In at the Σ3 (112)[1-10] symmetric tilt grain boundary in bcc Mo, one solute atom per 0.73 nm²
functional: r2SCAN
remark: only its sign was checked against measurements
Rice-Wang embrittlement energy per solute atom, signed negative for embrittlers and positive for cohesion enhancers, solute at its lowest-energy site on either fracture surface: -2.06 eV
W_sep(segregated) − W_sep(clean), solute at the lowest-energy site on either fracture surface: -0.45 J m⁻²

Ag at the (10-11)[1-210] symmetric tilt grain boundary in hcp Ru, one solute atom per 0.66 nm²
functional: RPBE
remark: only its sign in r2SCAN was checked against measurements
Rice-Wang embrittlement energy per solute atom, signed negative for embrittlers and positive for cohesion enhancers, solute not redistributed after cleavage: -1.39 eV

fcc Cu symmetric tilt Σ5 (210)/[001] GB with H solute, solute coverage of one atom per 0.86 nm²
functional: PBEsol
remark: only its sign in r2SCAN was checked against measurements
Rice-Wang embrittlement energy per solute atom, signed negative for embrittlers and positive for cohesion enhancers, solute at its lowest-energy site on either fracture surface: -0.37 eV